{"formula": "Zr2PtNiGe2", "sg": "R3m", "xc": "MACE-MPA-0 (machine-learned potential)", "lowest zone-centre optic mode frequency (negative when imaginary) [cm-1]": 90.49}
{"formula": "ordered W₀.₅Mo₀.₅Se₀.₇₅Te₁.₂₅", "sg": "P3m1", "case": "-4.5% isotropic strain within the (0001) plane", "xc": "rev-vdW-DF2", "remark": "doubtful: the gap is so narrow that the bands may be inverted", "m_e* [mₑ]": 0.39}